crystal & case & theory & E_HOMO (slab, vs. vacuum, before reaction) [eV] & E_LUMO of the slab vs. vacuum (before the step) [eV] & out-of-plane dipole moment change per cell from the starting surface to the transition state (outward positive) [e Å] \\
\hline
(101)-oriented alpha-cristobalite SiO₂ with a silanol number of 4.9 OH/nm2 (all single silanols) & reaction O-Ta(NMe2)2(OH)2* + H2O → O-Ta(NMe2)(OH)3* + HNMe2 (co-reactant's ligand exchange; following O-H* + Ta(NMe2)5 → O-Ta(NMe2)4* + HNMe2 and then O-Ta(NMe2)4* + H2O → O-Ta(NMe2)3(OH)* + HNMe2 and then O-Ta(NMe2)3(OH)* + H2O → O-Ta(NMe2)2(OH)2* + HNMe2; the grafted Ta is bonded to one O and one OH of the surface), 1.63 nm² cell & r2SCAN+rVV10 & -5.55 & -1.94 & 0.20 \\